formula  case  method  remark  result
clean, OH-free siloxane surface of α-quartz SiO2(0001)  reaction GaMe3 → GaMe2* + Me* (dissociative adsorption), 1.44 nm² cell  HSE06-D3(BJ)//r2SCAN+rVV10 with a ωB97M-V cluster correction  r2SCAN+rVV10 missed its lab check on barriers; another bond may react more easily; may be largely strain  ΔE‡_rev 0.25 eV
otherwise clean Si0.5Ge0.5(001)-(2×1) coherently strained to Si (−2.0% strain)  reaction CH2* → CH* + H* (decomposition of an adsorbed fragment; the group's H moves to a surface Ge atom that is bonded to its site) bridging neighbouring atoms of two dimers in one row (Si and Si), 2.36 nm² cell  r2SCAN+rVV10  this method missed its lab check on barriers; a state with two lone dangling bonds may have a lower, spin-polarized form; may include a dimer's change of tilt; one random arrangement of the alloy; other bonds change too; the path was followed in a higher electronic state  backward reaction barrier 1.34 eV